Calculated properties

When an isolated pair of neutral He and Hf atoms (lowest electronic state found, classical scattering by the repulsive part of the potential, by centre-of-mass energy) is calculated with scalar-relativistic CCSD(T) (remark: not checked against measurements), the momentum-transfer cross section (at 100 eV) is 1.72 Å², the momentum-transfer cross section (at 300 eV) is 0.885 Å², the momentum-transfer cross section (at 1000 eV) is 0.380 Å² and the momentum-transfer cross section (at 3000 eV) is 0.154 Å². When the reaction SiFI* → SiI* + F* on Si-terminated NiSi2(111) is calculated with harmonic transition-state theory on RPBE//rev-vdW-DF2 (remark: only an estimate, as no saddle converged), the log10 of the forward rate constant in s⁻¹ (200 °C) is 6.1, the log10 of the forward rate constant in s⁻¹ (300 °C) is 7.3, the log10 of the forward rate constant in s⁻¹ (400 °C) is 8.1 and the log10 of the backward rate constant in s⁻¹ (300 °C, per site at unit coverages) is 4.5.